First-principles data

When orthorhombic Sn2AuLa5 (No. 55) is calculated with PBEsol, the density of states within about 0.4 eV of the Fermi level is 1.031 states/eV per atom.

When the neutral O interstitial in tetragonal AuPd3La2As4 (No. 115) (pure-element reservoirs, 30-atom supercell) is calculated with AM05 (remark: doubtful: it includes the strain energy of another functional's geometry), the defect formation energy is -1.77 eV.

We ran PBEsol on a Sn substitutional on Al (next to 1 As and 3 P) in monoclinic Al3In2P2As3 (No. 8) (sublattice concentration 1/15) and found that its computed widest gap near the Fermi level is 0.972 eV and its computed gap between filled and empty levels is 0.000 eV.

We ran HSE12s on a 2D sheet of monoclinic Pt3VS2Se6 (No. 6) (1L nanosheet) and found that its net moment is 0.08 μB/atom.

As measured, undoped GeSe2 (amorphous) has an optical gap of 2.2 eV (optical absorption). When a Rh substitutional on Ge (site 2 of 2) in orthorhombic GeSe2 (No. 43) (sublattice concentration 1/12) is calculated with r²SCAN+rVV10, the computed widest gap near the Fermi level is 0.419 eV and the computed gap between filled and empty levels is 0.419 eV.

We ran BEEF-vdW on a slab cut parallel to the (10-10) plane of Al3Ga2IrSc3 (thickness ≈ 12 Å, indices referred to the ordered cell, Sn substituted for the outermost Ga) (remark: doubtful: the average over energy may be far from the value at the Fermi level itself, and can even change the other way) and found that its density of states within about 0.2 eV of the Fermi level is 0.688 states/eV per atom.

When SrCa2Al (P4/mmm) is calculated with SevenNet-0 (machine-learned potential), the lowest optical phonon at the zone centre (negative if imaginary) is 55.39 cm⁻¹.

We ran MACE-MPA-0 (machine-learned potential) on rhombohedral PbMgSe2(11-20) surface (No. 160) (film thickness 6.0 Å) and found that its surface energy is 0.33 J/m2.